Calculated properties

At the PBEsol+U level, a (110)-oriented Cu2Ge3O8 surface (C2/m, no. 12) (9.7-Å-thick slab) (remark: not the ground state; doubtful: it includes the strain energy of another functional's geometry) shows a surface formation energy of 1.1 J/m^2.
At the r²SCAN level, a (010)-oriented Cd2MgSTe2 surface (Cm, no. 8) (4.4-Å-thick slab) shows a surface formation energy of 0.3 J/m^2.
According to HSEsol, a (10-10)-oriented In5PtY3 surface (P-62m, no. 189) (19.2-Å-thick slab) (remark: doubtful: it includes the strain energy of another functional's geometry) has a surface formation energy of 1.2 J/m^2.
At the MS-PBEl level, the (11-20) surface of WC-type ZrSe (P-6m2) (15.9 Å film) (remark: doubtful: it includes the strain energy of another functional's geometry) shows a surface formation energy of 1.4 J/m^2.
According to LDA, a (100)-oriented Br2Cl4Cs2Te surface (I4/mmm, no. 139) (11.3-Å-thick slab) (remark: doubtful: it includes the strain energy of another functional's geometry) has a surface formation energy of 0.1 J/m^2.
According to HSE06, a (10-10)-oriented NiZn3Zr2 surface (P63/mmc, no. 194) (13.2-Å-thick slab) (remark: doubtful: it includes the strain energy of another functional's geometry) has a surface formation energy of 1.7 J/m^2.
At the HSE12s level, a (10-10)-oriented Mg2NiSi surface (P63/mmc, no. 194) (10.6-Å-thick slab) (remark: doubtful: it includes the strain energy of another functional's geometry) shows a surface formation energy of 1.4 J/m^2.
According to LDA, a (11-20)-oriented AsGa4NP2 surface (P3m1, no. 156) (3.7-Å-thick slab) (remark: doubtful: it includes the strain energy of another functional's geometry) has a surface formation energy of 0.5 J/m^2.